With r2SCAN+rVV10 with HSE06 band edges, we obtain for orthorhombic IrGe(001)/HfO2(100) [Pca21] (remark: this method failed a lab check: a barrier's change between two metals on one substrate) an n-type SBH of 1.85 eV and a p-type SBH of 4.19 eV.